the reaction producing Ga(OH)$_{2}$(OOH)(H$_{2}$O) plus In(OH)$_{3}$(H$_{2}$O) from In(OH)$_{2}$(OGa(OH)$_{2}$(H$_{2}$O))(H$_{2}$O) and H$_{2}$O$_{2}$ in aqueous medium (undissociated species, c = 1 mol/L, pure H2O as implicit solvent only) was studied in PBE0-D3(BJ)/SMD//B3LYP-D4 (remark: checked against only a few measurements), where its reaction free energy at 25 °C equals 49.1 kJ mol⁻¹.